Formula	Case	Method	Remark	⁶⁷Zn quadrupolar coupling constant C_Q [MHz]
a-InGaZnO4 (cooling rate 270 K/ps)	Zn atom (bonded to 4 O; 3.69 Å from the defect) at an O vacancy holding one H (charge +1; as H on metal; the missing O was bonded to 2 In, 1 Ga and 1 Zn; nearest metals Ga at 1.8 Å, Zn at 2.2 Å, In at 2.6 Å, In at 2.8 Å and Ga at 3.3 Å)	LAK on r²SCAN geometries	such values missed their lab check; a learned potential made the glass	25.4